First-principles data

Au3Cu5 [No. 65], -2.4% biaxial strain in the (001) plane by r²SCAN → lattice constant a 7.296 Å, lattice constant b 7.536 Å, c 3.965 Å, density 13.84 g/cm³, mean nearest-neighbor separation 2.594 Å, smallest first-neighbour distance of copper 2.565 Å